r2SCAN+rVV10 predicts that rutile TiO2 with 1 Be for Ti and 1 O vacancy in 16 formula units (lowest arrangement found, stress-free, space group P1, the ideal rutile cell's axes a ≤ b) (remark: not checked against measurements; the rutile cell is partly reconstructed; the rutile cell can't hold a distortion that may lower it; the cell is polar, so this may be a frozen ferroelectric's response; undoped rutile TiO2 comes out much too soft; includes local shifts around the defects) has an ionic polarization from formal charges of 11.6 μC/cm². PBEsol gives MoSi2-type Au₂Al [I4/mmm] (crystal structure from r2SCAN) (remark: the lattice has imaginary phonons at 295 K in one or more functionals) a ballistic conductance per area (across the (001) plane) of 0.585 ×10¹⁵ S/m², a ballistic conductance per area (across the (100) plane) of 0.723 ×10¹⁵ S/m², a ballistic conductance per area (across the (110) plane) of 0.729 ×10¹⁵ S/m², a ballistic conductance per area (across the (101) plane) of 0.702 ×10¹⁵ S/m² and a ballistic conductance per area (across the (111) plane) of 0.720 ×10¹⁵ S/m². r2SCAN-D4//ωB97X-D3(BJ) gives the gas-phase dissociative electron attachment e⁻ + TaCl2(OEt) → TaCl(OEt) + Cl⁻ (remark: not checked against measurements; a ground state's spin is unsure) a thermochemical threshold energy at 0 K of 1.25 eV. HSE06 at r2SCAN's lattice gives a defect pair of the hydrogen interstitial and a niobium-on-hafnium substitution (Hᵢ–Nb_Hf) in monoclinic hafnium oxide [P2₁/c] (charge +1, C1 symmetry, local vibrational mode: the 2nd highest of 2, a bend or wag of H across its bond to O) a harmonic wavenumber of 990 cm-1. HSE06 on r2SCAN geometries gives an O atom (bonded to 1 In, 1 Ga and 1 Zn; 3.58 Å from the defect) at an O vacancy (charge 0; the missing O was bonded to 2 In and 2 Zn; nearest metals Zn at 1.6 Å, Zn at 1.9 Å, In at 2.1 Å, In at 2.5 Å and Ga at 3.4 Å) in amorphous multicomponent oxide with In, Ga and Zn cations in a mole ratio of 2:1:1 (remark: such values missed their lab check; a learned potential made the glass) a quadrupole coupling C_Q of ¹⁷O of 5.56 MHz. ωB97M-V//ωB97X-D3(BJ) gives Cl⁺ elimination from SbF₂Cl⁺ in vacuum to yield SbF₂ (remark: not checked against measurements) a dissociation energy at 0 K of 5.31 eV. r²SCAN predicts that the 17 O atoms (those within 4 Å of the defect) at an O vacancy holding two H (charge 0; as two H on metals; the missing O was bonded to 1 Ga and 2 Zn; nearest metals Zn at 1.5 Å, Zn at 2.7 Å, Zn at 2.8 Å, Zn at 3.5 Å and Ga at 3.5 Å) in amorphous form of InGaZnO₄ (remark: not checked against measurements; a learned potential made the glass; the structure isn't a minimum in HSE06; includes a lasting rearrangement of the glass) has a mean initial-state O 1s binding-energy shift (relative to the same atoms without the defect) of -0.10 eV. PBEsol predicts that antipolar orthorhombic (Pbca) ZrO2 with Y on 6.25% of the cation sites and Ta on 6.25% of the cation sites (clamped to the polar phase's (001) plane at 0% biaxial strain, in its own lowest orientation, one quasi-random Zr28Y2Ta2O64 cell) (remark: not checked against measurements) has an energy relative to the polar Pca21 film of -10.8 meV per formula unit. ωB97X-D3(BJ) gives gaseous ZnMeF⁺ (doublet, cation of: fluoro(methyl)zinc) a zero-point energy of 0.933 eV, a lowest harmonic wavenumber of 73 cm-1 and a highest harmonic wavenumber of 3210 cm-1. r2SCAN-D4//ωB97X-D3(BJ) gives the gas-phase ion-pair formation e⁻ + Ir(NMe2) → Ir⁻ + NMe2⁺ + e⁻ (remark: not checked against measurements; a ground state's spin is unsure; the ion is taken intact, though it has a lower isomer) a thermochemical threshold energy at 0 K of 9.96 eV. RPBE//rev-vdW-DF2 predicts that the Ta(NH₂)Br₃*-to-Ta(HBr)(NH)Br₂* step on an ε-TaN(101̄1) slab terminated by N atoms (remark: this method puts whole depositions too far uphill) has a reaction energy (each species adsorbed separately) of 0.86 eV. rev-vdW-DF2//r2SCAN+rVV10 predicts that the etch step (*O)3Si(OH) + HF(g) + H2O(g) → (*O)2SiF(OH) + *OH + H2O(g) (HF breaking the Si-O back bond, with H2O as the proton's relay) on amorphous SiO2 with 1.4 free OH per nm² (at the Si that starts bonded to O at 1.62, O at 1.63, O at 1.65 and O at 1.66 Å, whose 1.66 Å bond breaks, 1.45 nm² cell) (remark: not checked against measurements; one patch of a glass that a learned potential made; one site of one small amorphous model; other bonds change too; the surface is metastable, as it has a lower form) has a reaction energy (from the separated reactants to the separated products) of -1.74 eV and a desorption energy of the gaseous product of 0.66 eV. r2SCAN+rVV10//rev-vdW-DF2 predicts that AlCl₃* + NiCl₂* → AlCl₄* + NiCl* on NiAl(110) (Al/Ni termination) (remark: this method puts whole depositions too far uphill) has a reaction energy (each species adsorbed separately) of 0.67 eV. DD-r2SCAN predicts that interstitial Ti in 4H-SiC [P63mc] (net spin 3 μB at charge +1 and 2 μB at charge 0) (remark: the spin is unsure; such values missed their lab check) has an emission width at 0 K (hole capture at charge 0) of 0.36 eV. PBEsol on rescaled r2SCAN geometries predicts that a freestanding 0.66-nm-thick (100)-oriented thin film of cobalt monosilicide (CoSi) [P2₁3] (thickness: 12 atomic layers, termination on both faces: Co/Si cut 1.32 Å above the next Co/Si layer, temperature: 300 K, current direction: more conductive in-plane <100>) (remark: not checked against measurements; functionals differ widely on its moments) has a ballistic conductance per width (Fermi level shifted by -0.2 eV) of 3.50 G₀/nm, a ballistic conductance per width (Fermi level shifted by -0.1 eV) of 3.88 G₀/nm, a ballistic conductance per width (Fermi level shifted by +0.1 eV) of 4.88 G₀/nm and a ballistic conductance per width (Fermi level shifted by +0.2 eV) of 5.82 G₀/nm. r²SCAN gives a Zn atom (neighbours O at 1.88, 1.91, 2.04 and 2.12 Å; nearest metal Zn at 2.80 Å; 2.62 Å from the defect) at an O vacancy (charge +1; the missing O was bonded to 1 Ga and 2 Zn; nearest metals Ga at 1.6 Å, Zn at 1.7 Å, Zn at 2.6 Å, Ga at 3.0 Å and Zn at 3.7 Å) in amorphous In-Ga-Zn oxide (In:Ga:Zn = 1:3:6) (remark: a learned potential made the glass; this form is never the stable one in HSE06) a net s spin on the atom (in its PAW sphere) of -0.001 electrons, a net p spin on the atom (in its PAW sphere) of -0.001 electrons and a net d spin on the atom (in its PAW sphere) of 0.001 electrons. r²SCAN predicts that Co at the hcp Ru (213̄1) twin grain boundary (one segregated atom for every 0.93 nm² of boundary) (remark: only its sign was checked against measurements; the host has moments that may be an artifact) has a Rice-Wang change in the work of separation per solute atom (negative if embrittling) (solute at its most stable site on either fracture surface) of -0.46 eV and a change in the work of separation per area (solute at its most stable site on either fracture surface) of -0.08 J/m². LAK predicts that Mg2Pb [Pnma] (r2SCAN structure, axes b < a < c) has a mean Fermi velocity of 7.87 ×10⁵ m/s. RPBE on rescaled r2SCAN geometries predicts that H bound to the W vacancy in tungsten carbide (WC) [P6̄m2] (remark: not checked against measurements) has a log10 of the vacancies per host atom needed to trap half of the H (100 °C) of -13.9, a log10 of the vacancies per host atom needed to trap half of the H (400 °C) of -8.1 and a log10 of the vacancies per host atom needed to trap half of the H (800 °C) of -5.5. DD-PBE0 on HSE06 geometries gives a nitrogen-on-oxygen substitution (N_O) in wurtzite zinc oxide [P6₃mc] (charge +1, spin 1, about C1 symmetry, nucleus: O with 4 Zn at 1.96 to 1.99 Å, 3.12 Å from the atom with the most spin) (remark: this charge is never the stable one) an isotropic ¹⁷O hyperfine coupling a of -3.34 MHz, an axial ¹⁷O hyperfine coupling b (A∥ = a + 2b) of -3.67 MHz, a quadrupole coupling eQVzz/h of ¹⁷O of -0.63 MHz and a net spin on the atom (in its Voronoi cell) of 0.038 electrons. r2SCAN+rVV10 gives an isolated GaN(0001) slab of 10 cation planes built from the P6_3mc wurtzite phase (2×2 periodicity, ion pairs adsorbed at 3 per 35 Å², OH⁻ on the positive side and H⁺ on the negative side) (remark: not checked against measurements) an effective coordination number in cation layer 1 (counted from the polarization's positive face) of 3.9, an effective coordination number in cation layer 2 (counted from the polarization's positive face) of 4.0, an effective coordination number in cation layer 3 (counted from the polarization's positive face) of 4.0, an effective coordination number in cation layer 4 (counted from the polarization's positive face) of 4.0, an effective coordination number in cation layer 5 (counted from the polarization's positive face) of 4.0 and an effective coordination number in cation layer 6 (counted from the polarization's positive face) of 4.0. r2SCAN+rVV10//rev-vdW-DF2 gives the reaction (Cp)* + O* → cyclo[CCHCHCHCH]* + OH* on Mo(321) (remark: not checked against measurements) a reaction energy (each species adsorbed separately) of 0.50 eV. PBE0-D3(BJ)/SMD//B3LYP-D4 with no outer waters predicts that the aqueous equilibrium [Cr(H2O)6]³⁺ + C2H4NO2⁻ ⇌ [Cr(C2H4NO2)(H2O)4]²⁺ + 2 H2O (ligand, in any protonation state: glycinate) (remark: the same calculation in ωB97M-V/SMD missed its lab check; the method's mean absolute error on like measurements is 8.8 log units) has a log10 of the binding constant at 25 °C of 24.3. harmonic free energies on r2SCAN+rVV10//rev-vdW-DF2 gives an adlayer of atomic H on Al/Cu-terminated θ-CuAl2(101) (simulation cell of 1.41 nm² in the surface plane) (remark: not checked against measurements; rough, and ignores reactions) an equilibrium coverage (200 °C, under 10 Pa of H2) of 0.0 per nm², an equilibrium coverage (300 °C, under 10 Pa of H2) of 0.0 per nm² and an equilibrium coverage (400 °C, under 10 Pa of H2) of 0.0 per nm². B2GP-PLYP-D3(BJ)//ωB97X-D3(BJ) predicts that gaseous Ru(allyl)2(cod) (name: bis(allyl)(1,5-cyclooctadiene)ruthenium) (remark: not checked against measurements; an electronic state is unsure) has a vertical ionization energy of 7.73 eV. RPBE on r2SCAN+rVV10 geometries gives one Li atom on a free-standing GaS monolayer missing one S atom from its upper face (remark: the same calculation in r2SCAN+rVV10 missed its lab check; a site away from the opening is lower) a binding energy (at its deepest site, against the free atom, positive if bound) of 1.91 eV and an energy relative to an adatom on the pristine sheet (at its deepest site) of -0.96 eV. RPBE//rev-vdW-DF2 gives the reaction SiH3OCH(CH3)2* → CH3CH(CH3)O* + SiH3* on Si-terminated C49-TiSi2(021) (axes a < c < b) (remark: DFT didn't follow the whole path) an energy of the transition state relative to the gas-phase reactant of 1.29 eV. r2SCAN+rVV10 gives the band of the rock of SiH3 bonded to Si (2 modes per cell) at the reacting site after the step Si2H6(g) → Si2H5* + H* (at neighbouring atoms of two dimers in one row (bare Ge and bare Ge)) on clean Ge(001)-2×1 (2.6 nm² cell) (remark: not checked against measurements; this method's intensities are noisy on Si and Ge, and weak ones by twofold or more; the product may have lower forms) an infrared intensity (per cell, field normal to the surface) of 6.4 km/mol. r2SCAN + a Boltzmann size-effect model predicts that FeSi-type PdAl (monocrystalline with (001) top facet, current flow in the plane of that facet and normal to [100], zero surface specularity) (remark: not checked against measurements; its bulk resistivity comes from a calculation that missed its lab check; leaves out conduction by topological surface states) has a square-wire resistivity at 295 K (5 nm wide) of 47.5 μΩ cm, a square-wire resistivity at 295 K (10 nm wide) of 31.5 μΩ cm and a square-wire resistivity at 295 K (20 nm wide) of 22.7 μΩ cm. RPBE//rev-vdW-DF2 gives the reaction Pt(MeCp)(CH3)3(g) + 1/3 Si3H8(g) → PtSi(s) + cyclo[C(CH2)CHCHCHCH](g) + 3/2 C2H4(g) + 10/3 H2(g) (remark: this method missed its lab check, putting depositions too far uphill) an electronic reaction energy of -0.02 eV, a reaction free energy with each gas at 1 bar (200 °C) of -3.14 eV, a reaction free energy with each gas at 1 bar (300 °C) of -3.68 eV and a reaction free energy with each gas at 1 bar (400 °C) of -4.22 eV. r²SCAN gives an O atom (bonded to 3 In and 1 Zn; 3.01 Å from the defect) at interstitial H (charge +1; as a hydroxyl; nearest metals In at 2.6 Å, Zn at 2.7 Å, In at 2.7 Å, In at 2.7 Å and In at 2.8 Å) in amorphous multicomponent oxide with In, Ga and Zn cations in a mole ratio of 2:1:2 (remark: not checked against measurements; a learned potential made the glass; without the cell's charged background, about 0.2 eV higher per unit of positive charge; with the core hole its sign may differ) an initial-state O 1s binding-energy shift (relative to its element's mean in the defect-free film) of -0.22 eV and an initial-state O 1s binding-energy shift (relative to the same atom without the defect) of 0.11 eV. r2SCAN+rVV10 + harmonic transition-state theory on rescaled r2SCAN geometries and vibrations gives Oᵢ migration in titanium monosilicide (TiSi) [Pnma] (H₂O/H₂ atmosphere with 1 bar of each gas, along the fastest direction [010], extrapolated from the dilute regime assuming no compound forms) (remark: not checked against measurements) a log10 of the permeability in atoms/(m s) (100 °C) of -1.4, a log10 of the permeability in atoms/(m s) (400 °C) of 8.2 and a log10 of the permeability in atoms/(m s) (800 °C) of 12.8.